Simulation summary

Zn3SbTe2 (space group Cmc21), (100) surface | r2SCAN+rVV10 | electron work function 5.10 eV
intermetallic HfAl₂ (space group Fd3̄m), (311) surface plane | r2SCAN | electron work function 4.14 eV